Computed values

Compound; Space group; Case; Theory; Volume [Å³/atom]
YNiRh; P-6m2, no. 187; -; LDA; 17.2
ZnCd4S2Se3; R3m; -2% biaxial strain in the (0001) plane; HSE06; 25.8
Sr4Ti3O10; I4/mmm; -; PET-OMAD-S (machine-learned potential); 12.4
Ag2Bi2O2SSe; P4mm; -; r2SCAN+rVV10; 18.1
Hf2TiTe3H6; Cm, no. 8; -; TM; 12.9
MgGeN2; I-42d, no. 122; -; PBEsol; 11.8
InGa2Sn; P4/mmm, no. 123; -; WC; 22.1
ZrTe2; R-3m, no. 166; -; r2SCAN+D3(BJ); 32.0
CuGa2AsS2; I-4m2, no. 119; -; PET-MAD-S 1.6+D3(BJ) (machine-learned potential); 19.8
ZnC4H4Se4; C2; -; PBEsol; 18.2
InGa4As2P3; R3m, no. 160; -; MACE-MPA-0 (machine-learned potential); 23.1
Ca2LaTaSe6; R-3, no. 148; -; GAM; 30.0
Al3PAs2; I-4m2, no. 119; -1% isotropic strain within the (001) plane; TPSS; 22.1
Hg2Zn2SSe3; R3m, no. 160; -; LDA; 24.0
Ti4PdAg; Cmmm, no. 65; -; MACE-MPA-0 (machine-learned potential); 16.6
Ba2OsO6; P-3m1, no. 164; -; r2SCAN; 14.3